Computed values

r2SCAN on HSE06 geometries run on diamond cubic Si [Fd-3m, cubic], pair made of substitutional Ga and a C interstitial defect (Ga(Si)–C(i)), charge 0, spin 1/2, about C2v symmetry, nucleus: Ga with 1 C at 1.92 Å and 2 Si at 2.32 Å, part of the defect, 1.92 Å from the atom with the most spin finished: net spin on the atom (in its Voronoi cell) = -0.006 electrons
r2SCAN on HSE06 geometries run on 4H-SiC, Cl at the C position (ClC), 4H polytype, charge +2, spin 1/2, on the hexagonal site of C, about Cs symmetry, nucleus: Si with 4 C at 1.88 to 1.90 Å and 1 Si at 2.62 Å, 2.62 Å from the atom with the most spin, mean of 2 alike finished: net spin on the atom (in its Voronoi cell) = 0.048 electrons
HSE06 run on baddeleyite-type HfO2, Au at the Hf position (AuHf), charge -2, spin 1/2, about C1 symmetry, nucleus: Hf with 7 O at 1.99 to 2.27 Å, 3.66 Å from the atom with the most spin finished: net spin on the atom (in its Voronoi cell) = 0.005 electrons, net d spin on the atom (in its PAW sphere) = 0.005 electrons
PBEsol on HSE06 geometries run on beta-Si3N4 [P63/m, hexagonal], Ti interstitial defect (Ti(i)), charge 0, spin 1, about Ci symmetry, nucleus: Si with 4 N at 1.72 to 1.76 Å, 2.8 Å from the atom with the most spin, mean of 2 alike (remark: this charge is never the stable one) finished: net spin on the atom (in its Voronoi cell) = 0.031 electrons
DD-PBE0 on HSE06 geometries run on alpha-quartz SiO2, Cu interstitial defect (Cu(i)), charge 0, spin 1/2, about C2 symmetry, nucleus: Cu with 2 O at 2.15 to 2.16 Å and 1 Si at 2.33 Å, part of the defect and with the most spin (remark: this charge is never the stable one) finished: net spin on the atom (in its Voronoi cell) = 0.351 electrons